Calculated properties

Sr3IrIn (Pmmn); r²SCAN; zz component of the Ir electric-field-gradient tensor in its principal axis system: 9.86 ×10²¹ V/m²; electric field gradient asymmetry η at the iridium nucleus: 0.84; magnitude of the Ir quadrupole coupling constant: 195 MHz; frequency of the uppermost Ir NQR line: 108 MHz
V2O5 (Cc), at 300 K; r²SCAN; median heat-carrier speed: 2.6 km s⁻¹
AgAlTe$_2$(101) (I-42d)/Bi$_2$GeTe$_4$(0001) (R-3m) heterointerface; r2SCAN+rVV10 with HSE06 band edges (remark: this method missed its lab check); valence-band edge of the film above that of the substrate: -0.09 eV; conduction-band edge of the film above that of the substrate: 1.76 eV
SrAu$_2$Ga (R-3m); r²SCAN; zz component of the Au electric-field-gradient tensor in its principal axis system: 22.6 ×10²¹ V/m²; electric field gradient asymmetry η at the gold nucleus: 0.00
CuP$_{10}$ (P-1), electron transport; r2SCAN + spin-orbit coupling (remark: The undoped crystal's own electrons and holes change the coefficient by 10 μV/K or more up to 10¹⁸ per cm³ at 900 K, and the second set's often at heavier doping and lower temperature too. Those values hang on the gap, and on giving electrons and holes the same relaxation time. r2SCAN usually makes a gap too narrow. HSE06 gives these bands a gap of 1.67 eV); max. power factor/τ (T = 900 K): 26 ×10¹⁰ W/(m K² s)
RhIrTaO$_6$ (P4$_2$nm); r²SCAN; electric field gradient asymmetry η at the rhodium nucleus: 0.26; zz component of the Ir electric-field-gradient tensor in its principal axis system: -16.3 ×10²¹ V/m²; electric field gradient asymmetry η at the iridium nucleus: 0.99; magnitude of the Ir quadrupole coupling constant: 322 MHz; frequency of the uppermost Ir NQR line: 185 MHz
Sr$_2$FeIr (R3m), iridium-193 Mössbauer spectra; r2SCAN+rVV10; quadrupolar splitting for Ir: -1.21 mm/s; zz component of the Ir electric-field-gradient tensor in its principal axis system: -7.26 ×10²¹ V/m²; electric field gradient asymmetry η at the iridium nucleus: 0.72
CaInAlF6 (P312); r²SCAN (remark: signs depend on the cell's orientation); electro-optic tensor element r$_{22}$: -0.43 pm/V; electro-optic tensor element r$_{41}$: 0.33 pm/V
Sr3HfRuO7 (I4mm); r²SCAN; Curie temperature: 153 K
Hf3Ni2Ir (Cmmm), 193Ir Mössbauer spectrum; r²SCAN; quadrupolar splitting for Ir: -2.85 mm/s; zz component of the Ir electric-field-gradient tensor in its principal axis system: -16.6 ×10²¹ V/m²; electric field gradient asymmetry η at the iridium nucleus: 0.86
AgGaSeS (Cc); r²SCAN; polaron mass for holes: 0.58 m₀
PdAuBi6 (R-3); r2SCAN+rVV10; ΔH$_f$ (incl. SOC): 0.003 eV per atom